Relaxed structures from a DFT study of the aqueous cleavage of the Si-O bond of SiF3-OSiH3 (a cluster model of SiO2) by HF2⁻; no further explicit waters

They can include metastable forms and fragments. Learned potentials proposed many of the starting structures.

The reactants' complex (5 F, 4 H, 1 O and 2 Si atoms, charge -1, singlet), relaxed in B3LYP-D4 in a continuum of water:
12
pbc="F F F"
F -0.842 -1.043 0.754
Si 0.235 0.059 0.387
F 0.444 1.003 1.642
F 1.607 -0.659 0.059
O -0.236 0.903 -0.862
Si -1.075 1.744 -2.015
F 1.21 -1.635 2.872
F 1.314 -3.664 1.828
H -0.256 1.758 -3.245
H -2.365 1.059 -2.25
H -1.297 3.119 -1.517
H 1.261 -2.646 2.346

The products' complex (5 F, 4 H, 1 O and 2 Si atoms, charge -1, singlet), relaxed in B3LYP-D4 in a continuum of water:
12
pbc="F F F"
F -0.845 0.926 0.481
Si 0.119 2.063 -0.177
F -1.18 3.102 -0.333
F 0.357 2.082 -1.787
O 1.06 -1.698 -0.14
Si -0.431 -2.308 0.242
F 1.435 0.999 -0.01
F 0.896 3.138 0.766
H -1.478 -1.84 -0.7
H -0.293 -3.779 0.131
H -0.834 -1.954 1.626
H 1.195 -0.729 -0.1

An intermediate (5 F, 4 H, 1 O and 2 Si atoms, charge -1, singlet), relaxed in B3LYP-D4 in a continuum of water:
12
pbc="F F F"
F 0.771 -2.537 0.417
Si 1.089 -0.961 0.129
F 0.737 -1.207 -1.512
F 2.611 -0.53 -0.278
O -0.129 0.192 0.23
Si -1.153 0.767 -0.971
F 1.453 -0.734 1.751
F -0.621 1.303 2.453
H -2.007 -0.319 -1.496
H -1.994 1.782 -0.298
H -0.377 1.402 -2.057
H -0.379 0.842 1.633

An intermediate (5 F, 4 H, 1 O and 2 Si atoms, charge -1, singlet), relaxed in B3LYP-D4 in a continuum of water:
12
pbc="F F F"
F -1.528 0.639 0.02
Si -0.124 1.158 0.808
F -0.462 0.099 2.075
F -0.841 2.453 1.574
O 0.688 -0.39 -0.126
Si -0.131 -1.506 -1.116
F 1.415 1.411 1.436
F 0.285 2.071 -0.549
H -1.171 -2.18 -0.32
H -0.693 -0.8 -2.282
H 0.916 -2.463 -1.537
H 1.645 -0.492 0.016
